[r2SCAN] WReCo₂B₂ in Pmn2₁, orthorhombic: elastic shear modulus = 197.9 GPa, elastic modulus = 503 GPa